r2SCAN+rVV10 gives trigonal ZrV2O6F2 [No. 164] a volume of 14.9 Å³ per atom.

PBEsol predicts that rutile-type RhO2 has a volume of 10.2 Å³ per atom.

rev-vdW-DF2 predicts that hexagonal InTaS2 [No. 187] has a volume of 20.9 Å³ per atom.

r2SCAN gives trigonal LaTiTaO6 [No. 150] a volume of 13.0 Å³ per atom.